Computed values

r²SCAN gives copper impurity at the Σ5 (310)[001] symmetric tilt boundary in fcc iridium (1.07 solute atoms per nm²) (remark: this method missed its lab check) a minimum segregation energy over all sites, relative to the most stable bulk Ir site (negative if bound) of -0.23 eV.